Calculated properties

GeSiCSn in #156 by rev-vdW-DF2 -> enthalpy of formation 0.49 eV/atom
NbPI in #156 by PBE+D3(BJ) -> enthalpy of formation -0.37 eV/atom
ordered Si0.5Ge0.5 in #44 by PBEsol -> enthalpy of formation 0.02 eV/atom
ordered Si0.5Ge2.5C in #156 by PET-OMat-S (machine-learned potential) (remark: doubtful: it includes the strain energy of another functional's geometry) -> enthalpy of formation 0.43 eV/atom
CuCoS2 in #187 by PBE+D3(BJ) -> enthalpy of formation -0.19 eV/atom
Cu2Ga2S3Se in #5, C2-type order, 42% pairs of dissimilar atoms by PET-OMat-S+D3(BJ) (machine-learned potential) -> enthalpy of formation -0.59 eV/atom
Sc4InBN6 in #8 by PBEsol -> enthalpy of formation -1.22 eV/atom
In3Ga2AlP6 in P3m1 by PET-OMat-S+D3(BJ) (machine-learned potential) -> enthalpy of formation -0.29 eV/atom
HfSiO4 in #149 by PBEsol -> enthalpy of formation -3.11 eV/atom; vs experimental value: HfSiO4 (hafnon (zircon structure), I41/amd): formation enthalpy -2050.6 kJ/mol, or -3.5422 eV/atom (298 K, drop solution calorimetry)
LaFe2P2 in #139 by RPBE (remark: doubtful: it includes the strain energy of another functional's geometry) -> enthalpy of formation -0.88 eV/atom
PtPd2NiSi2 in #115 by r2SCAN (remark: doubtful: it includes the strain energy of another functional's geometry) -> enthalpy of formation -0.57 eV/atom
WMo2Si6 in #21 by PBE -> enthalpy of formation -0.40 eV/atom
rhombohedral MoS2 by PBE (remark: doubtful: it includes the strain energy of another functional's geometry) -> enthalpy of formation -0.86 eV/atom; vs experimental value: MoS2 (P63/mmc): formation enthalpy -275.31 kJ/mol, or -0.95112 eV/atom (298 K)
InSb3Se3Te3 in #8 by LDA (remark: doubtful: it includes the strain energy of another functional's geometry) -> enthalpy of formation -0.15 eV/atom
W3VGeSi7 in #44 by PBE (remark: doubtful: it includes the strain energy of another functional's geometry) -> enthalpy of formation -0.32 eV/atom
GaAlNP in #160 by r2SCAN+D4 -> enthalpy of formation -0.65 eV/atom
ZrHf2N4 in #6 by r2SCAN+D3(BJ)-ATM (remark: doubtful: it includes the strain energy of another functional's geometry) -> enthalpy of formation -1.74 eV/atom
In5AlSb6 in #115 by PET-MAD-S 1.6 (machine-learned potential) -> enthalpy of formation -0.24 eV/atom
Sn2TiTaO6 in #123 by PBE -> enthalpy of formation -2.08 eV/atom
Fe3PtCo2 in #123 by PET-OMat-S (machine-learned potential) -> enthalpy of formation -0.09 eV/atom
TaCuAl in #65 by MACE-MPA-0 (machine-learned potential) -> enthalpy of formation -0.10 eV/atom
HfO2 in #12 by optB88-vdW -> enthalpy of formation -3.87 eV/atom; vs experimental value: HfO2 (phase not stated): formation enthalpy -271.5 kcal/mol, or -3.924 eV/atom (298 K)
AgF2 in #136 by r2SCAN+D4 (remark: doubtful: it includes the strain energy of another functional's geometry) -> enthalpy of formation -1.30 eV/atom; vs experimental value: AgF2 (Pbca): formation enthalpy -86 kcal/mol, or -1.24 eV/atom (298 K)
CdI2, two-dimensional (2D) nanosheet by PBEsol -> enthalpy of formation -0.76 eV/atom